Ta3W2N5 (space group Amm2), neutral missing Ta atom (v(Ta)) (site 3 of 3), simulation box of 50 atoms by optB88-vdW => density of states within about 0.4 eV of the Fermi level 0.293 states/eV per atom